SnTiZrS6 (P3m1, No. 156) was studied in r²SCAN+D3(BJ) (remark: doubtful), where its conduction-band effective mass equals 0.97 m₀.
K2Rb3CsAs2 (P3m1, No. 156) (external pressure of 1 GPa) was studied in r2SCAN (remark: without LO-TO splitting), where its ω_max(Γ) equals 141 1/cm.
cubic inverse perovskite Ca3GeO (+0.75% [001] uniaxial strain) was studied in HSE06, where its volumetric mass density equals 3.288 g/cm3, its nearest-neighbor distance averaged over all atoms equals 2.555 angstrom, its shortest O nearest-neighbour distance equals 2.356 angstrom, its first-shell O bond distance (max.) equals 2.376 angstrom and its mean transverse strain ε_trans equals -0.120 %.
MgRbH2F (P4/mmm, No. 123) (+2.25% [110] uniaxial strain, lateral dimensions fixed) was studied in r2SCAN, where its nearest-neighbor distance averaged over all atoms equals 2.221 angstrom, its shortest F nearest-neighbour distance equals 2.049 angstrom and its first-shell F bond distance (max.) equals 2.049 angstrom.
Within PBEsol, AlGaIn3N5 (R3m, No. 160) ((10-10)-plane biaxial strain: +1.5%) is found to have a lowest optical-branch frequency at the BZ center (negative for an imaginary mode) of 57.29 1/cm.
Within PBEsol+DMFT, NbPtAl2 (Cmmm) is found to have a maximum long-time d-shell magnetic moment in the paramagnetic phase of 0.124 μ_B, a max. instantaneous d moment of 1.711 μ_B and a mass enhancement m*/m of 1.083.
HgZnS2 (P3m1, No. 156) was studied in PBEsol, where its elastic modulus C33 equals 129.5 GPa, its elastic modulus C44 equals 18.90 GPa, its ν (Hill average) equals 0.353, its longitudinal wave speed c_L in a polycrystal equals 3.932 km s⁻¹, its aggregate shear-wave velocity V_S equals 1.875 km s⁻¹ and its Debye temperature derived from elastic moduli equals 223.3 K.
Within PBEsol, Al5Ga2As5Sb2 (R3m, No. 160) is found to have an elastic modulus C33 of 129.2 GPa, an elastic modulus C44 of 32.31 GPa, a ν (Hill average) of 0.263, an empirical-model Hv of 5.556 GPa, a longitudinal wave speed c_L in a polycrystal of 5.137 km s⁻¹ and an aggregate shear-wave velocity V_S of 2.912 km s⁻¹.
BAl2N3 (Cc, No. 9) ((100)-plane biaxial strain: -1%) was studied in HSE06, where its calculated energy band gap equals 4.18 eV.
Within mBEEF, baddeleyite-type TiO2 (P21/c) (+4.5% shear strain between [100] and [010]) is found to have an energy difference ΔE with respect to the unstrained lattice of 6.894 meV atom⁻¹ and a shearing stress (τ) of 5.093 GPa.
Within PBEsol, Mg3N2 (P6_3/mmc, No. 194) ((0001)-plane biaxial strain: +2%) is found to have a lowest optical-branch frequency at the BZ center (negative for an imaginary mode) of 140.0 1/cm, a mean phonon thermal conductivity κ_ph at a temperature of 300 K of 7.801 W/mK, a 300 K lattice thermal conductivity (LTC) transverse to the c axis of 6.242 W/mK and a Tr(κ_L)/3 at room temperature with zero isotopic mass variance of 7.906 W/mK.
Al2Se5 (I4/m, No. 87) ((001)-plane biaxial strain: -1%) was studied in r2SCAN, where its energy difference ΔE with respect to the unstrained lattice equals 0.675 meV atom⁻¹ and its ⟨σ_∥⟩ (tension positive) equals -0.441 GPa.
orthorhombic OsB2 (Pmmn) was studied in PBEsol, where its N(E) within ~0.2 eV of E_F equals 0.205 states/eV per atom, its unscreened plasma energy averaged over polarisation directions equals 4.561 eV and its bulk resistivity × MFP, directional mean equals 15.20 10⁻¹⁶ Ω m².
Within PBEsol+DMFT, NiAlP (I4/mmm, No. 139) is found to have a calculated energy band gap of 0.00 eV.
Within PET-OMAD-S (machine-learned potential), Mo5Zr (Cmmm, No. 65) (remark: without LO-TO splitting) is found to have an ω_max(Γ) of 256 1/cm.
Within PBEsol, Ga2AgHf (P4/mmm, No. 123) (constrained to the NbAgGa2 lattice) is found to have a phonon contribution to the basal-plane electrical resistivity at room temperature of 14.76 uOhm cm, an e-ph resistivity at room temperature (I ∥ c) of 8.849 uOhm cm, an electron-phonon coupling constant λ of 0.278 and an electron MFP at room temperature of 12.36 nm.
Within HSE06, HgCuNaSiSSe3 (P1, No. 1) is found to have a formation energy from the elements of -0.59 eV atom⁻¹.
Within vdW-DF-C09, AlTe (Fmm2) is found to have a formation energy from the elements of -0.36 eV atom⁻¹.
ZnBaOTe (P6_3mc, No. 186) was studied in PBEsol (remark: without LO-TO splitting), where its ω_max(Γ) equals 560 1/cm.
Within r²SCAN+rVV10+SOC, InCsBr2 (R-3m, No. 166) is found to have a calculated energy band gap of 2.64 eV.
InPdMg2 (P4/mmm, No. 123) was studied in r2SCAN, where its bulk resistivity × MFP, basal plane equals 10.73 10⁻¹⁶ Ω m² and its (ρλ)_c equals 9.702 10⁻¹⁶ Ω m².
Hg4CsP2As (P4/mmm, No. 123) was studied in PBEsol, where its formation energy from the elements equals 0.03 eV atom⁻¹.
Within LDA, GaBiF6 (R-3, No. 148) ((11-20)-plane biaxial strain: +1%) is found to have an average volume per atom of 13.5 Å3/atom.
Pd7Co (Fm-3m, No. 225) was studied in PBEsol (remark: without LO-TO splitting), where its ω_max(Γ) equals 249 1/cm.